DFT results

formula  theory  remark  result  measured
Mg0.125Zn0.875O/ZnO on ZnO(10−10)  HSE06+SOC  -  electron barrier from the first layer into the second -0.157 eV; calculated first layer's gap 2.73 eV; calculated second layer's gap 2.47 eV  -
InxGa1−xSb (x = 0.5)–InxAl1−xSb (x = 0.625) heterointerface, (001) orientation, at the in-plane lattice constant of In0.25Al0.75Sb  HSE06+SOC  -  electron barrier from the first layer into the second 0.420 eV; hole barrier from the first layer into the second 0.114 eV; calculated first layer's gap 0.271 eV; calculated second layer's gap 0.805 eV  -
Al0.0625Ga0.9375Sb/In0.5Al0.5Sb on In0.375Al0.625Sb(001)  HSE06+SOC  -  electron barrier from the first layer into the second 0.502 eV; hole barrier from the first layer into the second 0.311 eV; calculated first layer's gap 0.216 eV; calculated second layer's gap 1.03 eV  -
GaAs/AlAs on AlAs0.9375P0.0625(001)  HSE06+SOC  -  electron barrier from the first layer into the second 0.0854 eV; hole barrier from the first layer into the second 0.589 eV; calculated first layer's gap 1.30 eV; calculated second layer's gap 1.97 eV  the interface of GaAs with AlAs: conduction band offset = 0.29 eV (AlAs's edge is the higher, 300 K), valence band offset = 0.42 eV (GaAs's edge is the higher)
InAs1−xPx (x = 0.8125)–InxGa1−xAs (x = 0.25) heterointerface, (001) orientation, at the in-plane lattice constant of InP  HSE06+SOC  -  electron barrier from the first layer into the second -0.160 eV; hole barrier from the first layer into the second -0.398 eV; calculated first layer's gap 1.17 eV; calculated second layer's gap 0.609 eV  -
InAs–AlAs1−xSbx (x = 0.6875) heterointerface, (110) orientation, at the in-plane lattice constant of GaSb  HSE06+SOC  -  electron barrier from the first layer into the second 1.32 eV; hole barrier from the first layer into the second -0.114 eV; calculated first layer's gap 0.253 eV; calculated second layer's gap 1.46 eV  -
GaP–In0.1875Al0.4375Ga0.375P heterointerface, (001) orientation, at the in-plane lattice constant of In0.125Ga0.875P  HSE06+SOC  -  electron barrier from the first layer into the second -0.142 eV; hole barrier from the first layer into the second 0.253 eV; calculated first layer's gap 2.07 eV; calculated second layer's gap 2.18 eV  -
In0.0625Al0.5Ga0.4375As–AlAs heterointerface, (110) orientation, at the in-plane lattice constant of In0.375Ga0.625As  HSE06+SOC  -  electron barrier from the first layer into the second 0.126 eV; hole barrier from the first layer into the second 0.267 eV; calculated first layer's gap 1.48 eV; calculated second layer's gap 1.87 eV  -
β-Ga2O3–β-Al0.25In0.5Ga1.25O3 heterointerface, (010) orientation, at the in-plane lattice constant of β-Ga2O3  a dielectric-dependent hybrid+SOC  -  electron barrier from the first layer into the second -0.306 eV; calculated first layer's gap 5.04 eV; calculated second layer's gap 4.58 eV  -
AlAs0.5625Sb0.4375/In0.375Al0.625As on In0.375Al0.625As(110)  HSE06+SOC  -  electron barrier from the first layer into the second -0.0133 eV; hole barrier from the first layer into the second 0.308 eV; calculated first layer's gap 1.43 eV; calculated second layer's gap 1.73 eV  -
In0.0625Al0.6875Ga0.25Sb–GaSb heterointerface, (001) orientation, at the in-plane lattice constant of InAs  HSE06+SOC  -  electron barrier from the first layer into the second -0.375 eV; hole barrier from the first layer into the second -0.280 eV; calculated first layer's gap 1.26 eV; calculated second layer's gap 0.610 eV  -
β-Al0.25In0.25Ga1.5O3–β-(AlxGa1−x)2O3 (x = 0.125) heterointerface, (001) orientation, at the in-plane lattice constant of β-Ga2O3  a dielectric-dependent hybrid+SOC  -  electron barrier from the first layer into the second 0.195 eV; calculated first layer's gap 5.04 eV; calculated second layer's gap 5.23 eV  -
Hg0.375Cd0.125Mg0.5Te–CdTe heterointerface, (001) orientation, at the in-plane lattice constant of CdTe  HSE06+SOC  -  electron barrier from the first layer into the second 0.0500 eV; hole barrier from the first layer into the second -0.0980 eV; calculated first layer's gap 1.31 eV; calculated second layer's gap 1.27 eV  -
Al0.625Ga0.375As0.375P0.625–AlAs1−xPx (x = 0.5) heterointerface, (110) orientation, at the in-plane lattice constant of AlAs0.375P0.625  HSE06+SOC  -  electron barrier from the first layer into the second -0.193 eV; hole barrier from the first layer into the second 0.135 eV; calculated first layer's gap 2.08 eV; calculated second layer's gap 2.02 eV  -
GaP1−xSbx (x = 0.8125)–AlAs1−xSbx (x = 0.5) heterointerface, (001) orientation, at the in-plane lattice constant of InP  HSE06+SOC  -  electron barrier from the first layer into the second 0.0815 eV; hole barrier from the first layer into the second 0.694 eV; calculated first layer's gap 0.791 eV; calculated second layer's gap 1.57 eV  -
HgxCd1−xS (x = 0.1875)–Hg0.125Zn0.875S0.125Se0.875 heterointerface, (001) orientation, at the in-plane lattice constant of GaAs  HSE06+SOC  -  electron barrier from the first layer into the second 0.740 eV; hole barrier from the first layer into the second -0.480 eV; calculated first layer's gap 1.67 eV; calculated second layer's gap 1.93 eV  -
ZnS0.0625Se0.8125Te0.125/Zn0.1875Mg0.8125S on Zn0.4375Mg0.5625S(110)  HSE06+SOC  -  electron barrier from the first layer into the second 0.368 eV; hole barrier from the first layer into the second 1.79 eV; calculated first layer's gap 2.06 eV; calculated second layer's gap 4.22 eV  -
Al0.9375Ga0.0625As0.375Sb0.625–InxGa1−xSb (x = 0.5) heterointerface, (001) orientation, at the in-plane lattice constant of GaSb  HSE06+SOC  -  electron barrier from the first layer into the second -0.293 eV; hole barrier from the first layer into the second -0.684 eV; calculated first layer's gap 1.30 eV; calculated second layer's gap 0.328 eV  -
SrSnO3/PbHfO3 on SrSnO3(001)  a dielectric-dependent hybrid+SOC  this method failed a lab check: barrier for electrons  electron barrier from the first layer into the second 0.614 eV  -
InxGa1−xAs (x = 0.1875)–GaAs1−xPx (x = 0.0625) heterointerface, (001) orientation, at the in-plane lattice constant of GaAs  HSE06+SOC  -  electron barrier from the first layer into the second 0.222 eV; hole barrier from the first layer into the second 0.0979 eV; calculated first layer's gap 1.03 eV; calculated second layer's gap 1.35 eV  -
ZnxCd1−xSe (x = 0.1875)–Zn0.375Cd0.25Mg0.375S0.125Se0.875 heterointerface, (001) orientation, at the in-plane lattice constant of InP  HSE06+SOC  -  electron barrier from the first layer into the second 0.600 eV; hole barrier from the first layer into the second 0.342 eV; calculated first layer's gap 1.46 eV; calculated second layer's gap 2.40 eV  -
In0.25Al0.375Ga0.375N–GaN heterointerface, (10−10) orientation, at the in-plane lattice constant of GaN  HSE06+SOC  -  electron barrier from the first layer into the second 0.257 eV; calculated first layer's gap 2.95 eV; calculated second layer's gap 3.22 eV  -
AgTaO3–KTaO3 heterointerface, (001) orientation, at the in-plane lattice constant of KTaO3  a dielectric-dependent hybrid+SOC  this method failed a lab check: barrier for electrons  electron barrier from the first layer into the second -0.149 eV  -
InAs0.3125P0.6875/In0.5Al0.5As0.3125P0.6875 on InP(001)  HSE06+SOC  -  electron barrier from the first layer into the second 0.587 eV; hole barrier from the first layer into the second 0.204 eV; calculated first layer's gap 1.02 eV; calculated second layer's gap 1.81 eV  -
AlxGa1−xAs (x = 0.8125)–AlAs heterointerface, (001) orientation, at the in-plane lattice constant of GaAs  HSE06+SOC  -  electron barrier from the first layer into the second -0.108 eV; hole barrier from the first layer into the second 0.112 eV; calculated first layer's gap 1.97 eV; calculated second layer's gap 1.97 eV  -
β-Al0.5In0.25Ga1.25O3–β-Ga2O3 heterointerface, (−201) orientation, at the in-plane lattice constant of β-Ga2O3  a dielectric-dependent hybrid+SOC  -  electron barrier from the first layer into the second -0.281 eV; calculated first layer's gap 5.18 eV; calculated second layer's gap 5.05 eV  -
Ge0.875Sn0.125/Si0.0625Ge0.9375 on Si0.25Ge0.75(001)  HSE06+SOC  -  electron barrier from the first layer into the second 0.117 eV; hole barrier from the first layer into the second 0.321 eV; calculated second layer's gap 0.778 eV  -
β-Al1.25Ga0.75O3/β-Al0.25Ga1.75O3 on β-Al1.25Ga0.75O3(010)  a dielectric-dependent hybrid+SOC  -  electron barrier from the first layer into the second -1.12 eV; calculated first layer's gap 6.74 eV; calculated second layer's gap 5.50 eV  -
Ge–Si1−xGex (x = 0.9375) heterointerface, (110) orientation, at the in-plane lattice constant of Si0.25Ge0.75  HSE06+SOC  -  electron barrier from the first layer into the second 0.0200 eV; hole barrier from the first layer into the second 0.0629 eV; calculated first layer's gap 0.646 eV; calculated second layer's gap 0.729 eV  -
AlAs–Al0.9375Ga0.0625As0.625Sb0.375 heterointerface, (001) orientation, at the in-plane lattice constant of GaAs0.75Sb0.25  HSE06+SOC  -  electron barrier from the first layer into the second 0.172 eV; hole barrier from the first layer into the second -0.544 eV; calculated first layer's gap 1.83 eV; calculated second layer's gap 1.46 eV  -
AlAs–InxAl1−xAs (x = 0.375) heterointerface, (001) orientation, at the in-plane lattice constant of In0.375Al0.625As  HSE06+SOC  -  electron barrier from the first layer into the second 0.103 eV; hole barrier from the first layer into the second -0.115 eV; calculated first layer's gap 1.74 eV; calculated second layer's gap 1.73 eV  -
In0.125Al0.75Ga0.125As–AlxGa1−xAs (x = 0.375) heterointerface, (001) orientation, at the in-plane lattice constant of GaAs0.9375Sb0.0625  HSE06+SOC  -  electron barrier from the first layer into the second 0.0211 eV; hole barrier from the first layer into the second -0.183 eV; calculated first layer's gap 1.91 eV; calculated second layer's gap 1.75 eV  -